- (111)-oriented copper with 6.1 × 10¹⁴ chlorine atoms/cm² added to its bare surface, recoil ejection of CuCl from the surface, CuCl kicked as a unit along the outward surface normal, shared ligands included, bound by 9 Cu-Cu and 2 Cl-Cu bonds, Cu 1.86 Å below the topmost atom, 0.66 nm² supercell, T = 0 K, one 6.766 eV recoil trajectory: r2SCAN molecular dynamics CuCl height at 15.18 fs relative to its initial position 0.54 Å, CuCl height at 30.37 fs relative to its initial position 1.05 Å, CuCl height at 45.85 fs relative to its initial position 1.53 Å, CuCl height at 62.72 fs relative to its initial position 2.01 Å, CuCl height at 81.31 fs relative to its initial position 2.50 Å, CuCl height at 103.49 fs relative to its initial position 3.05 Å